DFT results

wurtzite AlN, Ge_Al–Zn_Al complex, charge -1, spin 1/2, about C1 symmetry, nucleus: Zn with 4 N at 2.01 to 2.06 Å, part of the defect, 3.24 Å from the atom with the most spin
functional: PBEsol on HSE06 geometries
remark: this charge is never the stable one; the isotropic part lacks core polarization
isotropic ⁶⁷Zn hyperfine coupling a: 1.89 MHz
axial ⁶⁷Zn hyperfine coupling b (A∥ = a + 2b): 0.06 MHz

wurtzite GaN (space group P63mc), As_N–Zn_Ga complex, charge 0, spin 1/2, about Cs symmetry, nucleus: Zn with 3 N at 1.96 Å and 1 As at 2.37 Å, part of the defect, 2.37 Å from the atom with the most spin
functional: hybrid DFT (HSE06)
remark: the isotropic part lacks core polarization
isotropic ⁶⁷Zn hyperfine coupling a: -33.7 MHz
axial ⁶⁷Zn hyperfine coupling b (A∥ = a + 2b): 12.2 MHz

bixbyite In2O3 (space group Ia-3), Zn on In's site next to interstitial F, charge -1, spin 1/2, on the In site with 6 O at a mean 2.18 Å, about C1 symmetry, nucleus: Zn with 6 O at 2.01 to 2.28 Å, part of the defect, 2.01 Å from the atom with the most spin
functional: hybrid DFT (HSE06)
remark: the isotropic part lacks core polarization
isotropic ⁶⁷Zn hyperfine coupling a: -17.6 MHz
axial ⁶⁷Zn hyperfine coupling b (A∥ = a + 2b): 0.95 MHz

wurtzite ZnO (space group P63mc), Cu_Zn–N_O complex, charge -1, spin 1/2, about C3v symmetry, nucleus: Zn with 4 O at 1.95 to 1.99 Å, 3.22 Å from the atom with the most spin, mean of 6 alike
functional: DD-PBE0 on HSE06 geometries
remark: the isotropic part lacks core polarization
isotropic ⁶⁷Zn hyperfine coupling a: -0.93 MHz
axial ⁶⁷Zn hyperfine coupling b (A∥ = a + 2b): 0.09 MHz